Simulation summary

Formula, Symmetry, Functional, Lowest optical phonon at the zone centre (negative if imaginary) [cm⁻¹]
rhombohedral SrRhF6, R-3, CHGNet 0.3.0 (machine-learned potential), 85.90
trigonal Li2AlF6, P-3m1, DFT-PBEsol, 25.00